formula	symmetry	case	theory	remark	bulk elastic modulus [GPa]
Al2GaAs3	P3m1	-	DFT (PBEsol)	-	72
Ag4Pt	Immm	-	EAM (force field)	-	123
Zn2CdS3	P3m1	at the lattice parameters of CdZn2Se3	SevenNet-l3i5 (machine-learned potential)	-	29
rock-salt LuS	-	-	PET-MAD-S 1.6 (machine-learned potential)	-	105
CsHgSb	P63/mmc	-	SevenNet-l3i5+D3(BJ) (machine-learned potential)	-	23
HgPbSTe	R3m	-	MACE-MPA-0 (machine-learned potential)	doubtful: it relaxed to a cell whose proportions differ from the given one's by over 8%	16
RbMgBO3	P63/mmc	-	MACE-MPA-0 (machine-learned potential)	-	89
Mg3P2	P-3m1	-	vdW-DF-C09	-	63
AgPtNb3W3	Pmmm	-	r2SCAN meta-GGA	-	235
Ga3As2Sb	I-4m2	-	PET-MAD-S 1.6 (machine-learned potential)	-	58
ZnBeSeTe	Pmm2	-	PBE+D3(BJ)	-	27
C3Si7	R3m	-	PET-MAD-S 1.6 (machine-learned potential)	-	131
TiSiO4	Cmmm	-	MACE-MPA-0 (machine-learned potential)	-	249
Li3Au	Pm-3m	-	PET-OMAD-S (machine-learned potential)	-	31
Y4As2S3	P-6m2	-	MACE-MPA-0+D3(BJ) (machine-learned potential)	-	70
Au2MgP	Cmcm	-	MACE-MPA-0 (machine-learned potential)	doubtful: it relaxed to a cell whose proportions differ from the given one's by over 8%	55